{"formula": "amorphous Si3N4 with 4.3 NH2 and 4.3 NH per nm²", "case": "etch step (*N)2SiF2 + HF(g) + H2O(g) → (*N)SiF3 + *NH + H2O(g) (HF breaking the Si-N back bond, with H2O as the proton's relay; once the site has reacted with 1 HF), at the Si that starts bonded to F at 1.59, F at 1.60, N at 1.71 and N at 1.73 Å, whose 1.71 Å bond breaks, 1.16 nm² cell", "xc": "HSE06-D3(BJ)//r²SCAN+rVV10", "remark": "its edge-sharing tetrahedra may be unusually reactive; one patch of a glass that a learned potential made; one site of one small amorphous model; the surface is metastable, as it has a lower form", "computed gap between the highest occupied and lowest unoccupied levels of the thin slab, surface states included, after the step and loss of any gaseous product [eV]": 4.59, "vacuum-referenced energy of the slab's highest occupied state after reaction and desorption of any volatile product [eV]": -5.58, "lowest unoccupied orbital energy ε_LUMO of the slab relative to E_vac (post-step, any volatile product removed) [eV]": -0.99}
{"formula": "(100)-oriented Si₀.₅Ge₀.₅ with a 2×1 surface whose dimer atoms each carry one H", "case": "etch step (*Ge)(*Si)(*SiH)GeH + Cl2(g) → (*Ge)(*SiH)GeHCl + *SiCl (Cl2 breaking the Ge-Si back bond), at the Ge that starts bonded to H at 1.54, Si at 2.40, Si at 2.46 and Ge at 2.44 Å, whose 2.40 Å bond breaks, 1.22 nm² cell", "xc": "HSE06-D3(BJ)//r²SCAN+rVV10", "remark": "its k-points omit Γ, so the gap may be too wide; one random arrangement of the alloy", "computed HOMO–LUMO gap of the thin slab before the step, including surface states [eV]": 2.07, "pre-reaction highest occupied energy level of the slab with respect to vacuum [eV]": -5.26, "pre-reaction lowest unoccupied energy level of the slab with respect to vacuum [eV]": -3.19, "computed gap between the highest occupied and lowest unoccupied levels of the thin slab, surface states included, after the step and loss of any gaseous product [eV]": 2.10, "vacuum-referenced energy of the slab's highest occupied state after reaction and desorption of any volatile product [eV]": -5.74, "lowest unoccupied orbital energy ε_LUMO of the slab relative to E_vac (post-step, any volatile product removed) [eV]": -3.64}
{"formula": "Ge(111), with one H on each top Ge atom", "case": "etch step (*Ge)3GeH + H(g) → (*Ge)2GeH2 + *Ge• (H• breaking the Ge-Ge back bond), 1.25 nm² cell", "xc": "HSE06-D3(BJ)//r²SCAN+rVV10", "remark": "its k-points omit Γ, so the gap may be too wide", "computed HOMO–LUMO gap of the thin slab before the step, including surface states [eV]": 1.82, "pre-reaction highest occupied energy level of the slab with respect to vacuum [eV]": -4.86, "pre-reaction lowest unoccupied energy level of the slab with respect to vacuum [eV]": -3.04, "computed bandgap of the thin slab with surface states in the adsorbed-product configuration [eV]": 0.76}
{"formula": "H-covered Si(111) with one adatom bound to each topmost Si", "case": "etch step I2(g) → I (on a further Si) + I (on a further Si), with the surface's Si-Si parted, and Si-H formed (the first reaction of I2 near the Si-Si back bond of (*Si)3SiI), 1.15 nm² cell", "xc": "HSE06-D3(BJ)//r²SCAN+rVV10", "remark": "its k-points omit Γ, so the gap may be too wide", "computed HOMO–LUMO gap of the thin slab before the step, including surface states [eV]": 1.85, "pre-reaction highest occupied energy level of the slab with respect to vacuum [eV]": -5.48, "pre-reaction lowest unoccupied energy level of the slab with respect to vacuum [eV]": -3.63, "computed bandgap of the thin slab with surface states in the adsorbed-product configuration [eV]": 1.57}
{"formula": "amorphous SiO₂ with a surface F coverage of 4.1 nm⁻²", "case": "etch step (*O)SiF3 + *Si-F → *O-*Si + SiF4(g), where the two that stay were already bonded before the step (SiF4 leaving, with a neighbour's F; once the site has reacted with 1 HF), at the Si that starts bonded to F at 1.56, F at 1.57, F at 1.57 and O at 1.61 Å, whose 1.61 Å bond breaks, 1.45 nm² cell", "xc": "HSE06-D3(BJ)//r²SCAN+rVV10", "remark": "one edge is a state of the slab's back; one patch of a glass that a learned potential made; one site of one small amorphous model; the saddle covers only part of the step; the saddle may be that of another motion; the surface is metastable, as it has a lower form", "computed Eg of the thin slab at the TS, surface states included [eV]": 6.77}